DFT results

We ran r²SCAN on Zr4CN3 [R-3m] and found that its r2SCAN plasma frequency is 6.98 eV, its r2SCAN square-wire resistivity ρ (w = 8 nm, T = 300 K) is 26.2 μΩ cm, its r2SCAN electron-phonon resistivity at 77 K in the Ziman approximation is 1.47 μΩ cm, its τ_Drude (300 K, r2SCAN) is 5.9 fs, its r2SCAN phonon-limited TCR at 300 K is 0.437 % per K and its resistivity anisotropy ρ_max/ρ_min is 1.29.

When the (01-15) surface of Zn3RuHo2 [R-3m] is calculated with r²SCAN, the electron work function is 3.73 eV.

When Rh3Y2Ge [R-3m] (wavelength: 1240, thickness: 10) is calculated with r2SCAN, from the optical spectrum, the intraband plasma energy ħω_p is 4.34 eV.

We ran B3LYP on scheelite-type WBaO4 [I4_1/a] and found that its static εr is 9.0. In experiments on it, the static permittivity is 8.1 (scheelite, ceramic, at microwave frequency).

When Ga2SiS [I-42d] (temperature: 900, bands: hse06, carriers: holes, doping: 19) is calculated with AMSET without the carriers' screening of phonons (r2SCAN's bands fitted to HSE06's, with spin-orbit coupling), the μh (AMSET, 900 K) is 13 cm2/V·s, the hole mobility μh at 900 K along the second-highest-mobility axis (AMSET) is 13 cm2/V·s, the ratio of POP to total scattering rate for holes in the pristine crystal at T = 900 K is 87 %, the hole POP scattering rate at 900 K (undoped crystal) is 133.2 per ps, the hole mobility at p = 10¹⁹ cm⁻³ and 900 K (AMSET) is 11 cm2/V·s and the AMSET-predicted p-type electrical conductivity at a carrier density of 10¹⁹ cm⁻³ and T = 900 K is 18 S/cm.

We ran r2SCAN+rVV10 on LaSr4Te5 [I4/mmm] and found that its magnetic moment is 0.00 μ_B/atom.

When Ir2Sc6O [P2_1/c] is calculated with r²SCAN, the enthalpy of formation is -1.30 eV per atom.

When Sc5Se2 [C2/c] is calculated with r²SCAN, the average volume per atom is 22.0 Å^3/atom.

We ran a model fitted to full electron-phonon transport (PBEsol, on bands fitted to HSE06's, with spin-orbit coupling) on CdAg2SiTeS3 [Cm] and found that its p-type PF_max (averaged over directions, model fitted to full electron-phonon matrix elements) is 8.2 μW/(cm K²) and its optimized power factor S²σ for electron doping (directional mean, model calibrated on full matrix elements) is 5.6 μW/(cm K²).

When the (110) surface of Ga3MnMg2 [Cmcm] is calculated with r²SCAN, the surface energy is 0.83 J/m2.

When the (02-21) surface of CaY3In4 [R-3m] is calculated with r2SCAN+rVV10, the surface energy is 1.12 J/m2.

We ran HSE06 on ZnZrCl6 [P-31c] and found that its calculated Eg (direct) is 4.64 eV.

When BeCu2GeTe4 [I-42m] (temperature: 300) is calculated with r2SCAN+rVV10 (remark: without scattering by electrons), the κL along the highest-κ direction at 300 K (r2SCAN, BTE) is 15.58 W/m-K, the κL (avg., isotopically pure, 300 K, r2SCAN-BTE) is 15.32 W/m-K, the κph,a (300 K, r2SCAN BTE) is 15.58 W/m-K, the phonon thermal conductivity along b at 300 K from r²SCAN Boltzmann transport calculations is 15.58 W/m-K and the lattice thermal conductivity along the c axis at 300 K (BTE, r2SCAN) is 13.23 W/m-K.

When PrPS [Pnma] is calculated with r2SCAN+rVV10, the incompressibility is 81 GPa.

We ran r²SCAN on MgPt2Zn4 [P42/mnm] and found that its enthalpy of formation is -0.46 eV per atom.

We ran derived from AMSET without the carriers' screening of phonons (r2SCAN's bands fitted to HSE06's, with spin-orbit coupling), and from the phonons' Boltzmann equation (r2SCAN) on Y3GaS6 [Cmc21] and found that its n-type zT_max at 600 K with κ_lat extrapolated from 300 K is 0.211.